- GaAs in F-43m, cubic, Cr_Ga at the As core of the 90° Shockley partial dislocation, Burgers vector 1/6⟨112⟩, line along ⟨110⟩, glide plane (111), core structure: glide set, with the double-period reconstruction, one defect per 16.0 Å of line: r2SCAN (remark: this method missed its lab check in Si; includes the potential of a charged line, which depends on the cell) defect–dislocation interaction energy, attraction counted as positive, Fermi energy 0.2 eV above the valence band edge 0.80 eV, defect–dislocation interaction energy, attraction counted as positive, Fermi energy 0.82 eV above the valence band edge 1.40 eV
- Cr-doped tetragonal (P42/nmc) HfO2 with Cr on 6.25% of cation sites and compensating vacancies on 1.56% of O sites, no applied stress, one SQS realization with cell contents Hf30Cr2O63: r2SCAN+rVV10 (remark: the tetragonal cell is distorted, and is tetragonal only on average) mean qB(Cr) 1.86 e, mean qB(Hf) 2.73 e, mean qB(O) -1.36 e